bare Si0.5Ge0.5(100), with buckled dimers (p(2×2)) versus amorphous SiO2 with 4.1 OH per nm², initial uptake of SiHCl3 with no inhibitor, precursor at 10 Pa | transition-state theory on optB88-vdW//r²SCAN+rVV10 (no better than guessing on published processes) (remark: r2SCAN+rVV10 missed its lab check on sticking probabilities; first steps on ideal surfaces, not a film's selectivity; one patch of a glass that a learned potential made; the slab has a lower form; this approach missed its lab check on selectivity) | log10 of the uptake rate on bare SiGe over that on SiO2 (400 °C): 3.0 | log10 of the uptake rate on bare SiGe over that on SiO2 (500 °C): 2.5